FeRhSe2 in P-4m2, #115; r2SCAN+D3(BJ); average DOS within approximately ±0.4 eV of the Fermi level: 0.516 states/eV per atom; G_VRH: 29.40 GPa; isotropic Young's modulus in the Voigt–Reuss–Hill (VRH) scheme: 73.57 GPa; elastic stiffness constant C11: 141.0 GPa; elastic stiffness constant C12: 74.39 GPa; elastic stiffness constant C13: 21.46 GPa
KIrS2 in R3m, (11-20) surface, 5.5 Å film; PBEsol; work function Φ: 3.47 eV
BaSiS3 in C2/m, #12; mTASK; calculated band-gap energy: 4.60 eV
Y4Cu2ZnGa in R-3m; r2SCAN+SOC; average DOS within approximately ±0.4 eV of the Fermi level: 0.705 states/eV per atom